{"compound": "4H-SiC", "space_group": "P63mc", "system": "Cl on C's site next to P on Si's site, 4H polytype, charge +1, spin 1/2, on the hexagonal site of C and the hexagonal site of Si, about Cs symmetry, nucleus: Cl with 3 Si at 2.20 to 2.46 Å, part of the defect, 2.46 Å from the atom with the most spin", "method": "PBEsol on HSE06 geometries", "quadrupole coupling eQVzz/h of ³⁵Cl [MHz]": 21.2, "net spin on the atom (in its Voronoi cell) [electrons]": 0.023}